DFT results

* AuBa2N in R-3m: EV93 (remark: doubtful) mean electronic relative permittivity 9.943, long-wavelength refractive index (mean over directions) 3.153
* Cd2STe in R3m, neutral Cu interstitial, 48-atom cell: HSE theoretical widest gap near the Fermi level 0.728 eV, theoretical gap between filled and empty levels 0.000 eV
* MgZn3Si2O8 in Imm2, Au substituting for Mg, 1 in 4: r²SCAN net spin moment of the cell 1 μB, largest spin moment on one atom 0.312 μB
* GaNRuSr2 in P4/mmm, neutral Sr monovacancy, vs. pure elements, 30 atoms/cell: r²SCAN+SOC formation energy 0.89 eV